Computed values

Q: What does r²SCAN give for Ba2SO [C2/m] (P2/m order with 25% unlike pairs) (remark: doubtful: a label or description may not fit the structure that was computed)?
A: The ΔE vs. Pnnm order is -22.62 meV/atom.